VCuO₃ (R3c, No. 161) by r2SCAN+U => ΔE_f -1.73 eV/atom
NbRbSe₃ (P2₁2₁2₁, No. 19) by r2SCAN+rVV10 => magnetic moment 0.00 μ_B/atom
ordered WSe₀.₅S₁.₅ (P6̄m2, No. 187) by Boltzmann equation in r2SCAN+D4 => fractional contribution of intermode tunnelling to κ_ph at T = 300 K from the phonon Boltzmann equation in r2SCAN 0.00 %, isotropic average of the lattice thermal conductivity tensor at 300 K (Boltzmann transport, r2SCAN meta-GGA) 100.61 W/mK, r2SCAN+vdW average phonon linewidth-to-frequency ratio at 300 K 0.2 %, smallest principal value of the lattice thermal conductivity tensor at 300 K from the Boltzmann transport equation with r²SCAN 1.13 W/mK, r2SCAN+rVV10 anisotropy ratio (max/min) of the lattice thermal conductivity at 300 K 133.6
Y3CO (Fddd), spin-orbit: if heavy by anisotropic Eliashberg theory in r2SCAN => r2SCAN superconducting critical temperature from the anisotropic Eliashberg equations with any spin–orbit coupling (SOC) correction applied 0.0 K
TaMg₃N₃F (Pm3̄m, No. 221) by r2SCAN meta-GGA => energy width ΔE of the transparent range above the lowest plasmon resonance 1.61 eV, hyperbolic window width ΔE 0.00 eV, CIELAB chroma 58, L* value 50, a* value 38, b* value 44
Mo₂Hg₂As₃PSe₄ (Pm, No. 6) by a fit to the RPA's screening (on r2SCAN's bands) => range-separation parameter μ 1.26 Å⁻¹
Bi₃Ga₈Sb₅ (Pm, No. 6) by r2SCAN+rVV10 => ΔE_f -0.11 eV/atom
TlNa₃F₆ (R3, No. 146), gap: G0W0 by the Bethe-Salpeter equation (on r2SCAN's bands, from G0W0's gap) => calculated optical gap (first bright exciton, based on the G₀W₀ band gap) 5.71 eV
BaGa2Si2As2 (R-3m) by r2SCAN+rVV10 => magnetic moment 0.00 μ_B/atom
Ru₄Mg₃Th (R3̄m, No. 166) by r2SCAN meta-GGA => bulk modulus K 132 GPa
HfIn₂O₅ (Pnma, No. 62), (013) face by r2SCAN meta-GGA => VBM depth below vacuum 6.75 eV
spinel zinc gallium oxide, carriers: electrons by a thermal average over PBEsol's bands (fitted to HSE06's) => conduction-band conductivity mass m*_σ based on HSE06 band energies 0.285 m₀
SnAl₂ZnP₄ (I4̄2m, No. 121) by r2SCAN meta-GGA => theoretical density 3.49 g/cm^3, decomposition energy (negative if stable) 3 meV per atom, energy of cohesion 3.69 eV/atom
MoIn₂O₆ (P321, No. 150) by r2SCAN meta-GGA => bulk modulus K 163 GPa
Zr₂N (P4₂/mnm, No. 136), spin-orbit: if heavy by r2SCAN meta-GGA => lowest principal value of ρ_e-ph at 300 K from r2SCAN with any correction for spin-orbit interaction 15.54 μΩ·cm, ρ_max/ρ_min over directions (r2SCAN, SOC-corrected where applicable) 2.82, resistivity due to phonon scattering at 77 K, calculated with Ziman's formula 2.68 μΩ·cm, phonon-limited TCR at 300 K (r2SCAN, including any SOC correction) 0.420 % per K, r2SCAN Drude scattering time τ of electrons at 300 K, including any SOC correction 11.3 fs, r2SCAN plasma energy including any spin-orbit correction 3.98 eV
PdSm₂BaO₅ (P4/mbm, No. 127) by r2SCAN meta-GGA => bulk modulus K 140 GPa
AgBaLiSiTe₄ (I4̄, No. 82) by r2SCAN meta-GGA => ΔE_f -0.85 eV/atom
AgCuBa (P6̄m2, No. 187) by r2SCAN meta-GGA => cell volume per atom 27.3 Å^3/atom
NbNa₂Se₃ (C2/m, No. 12) by r2SCAN+rVV10 => calculated E_gap 0.47 eV
LiAl3 (R-3m), spin-orbit: if heavy by r2SCAN with the coupling to phonons => linear specific heat coefficient γ_el (r2SCAN, incl. any SOC correction) 5.23 mJ/(mol K²)
GaS (gallium monosulfide) (C2/m, No. 12) by HSE06+D3 => calculated E_gap 2.65 eV; vs experiment: GaS (phase not stated): band gap = 2.5 eV (indirect, bulk)
Ge2TeO6 (P-31m) by HSE06 hybrid DFT => calculated E_gap 3.05 eV
CsKAl2O4 (Pbca) by r2SCAN+rVV10 => theoretical density 3.90 g/cm^3, decomposition energy (negative if stable) 19 meV per atom, energy of cohesion 5.40 eV/atom
WMoO6 (P21/c) by r2SCAN meta-GGA => magnetic moment 0.00 μ_B/atom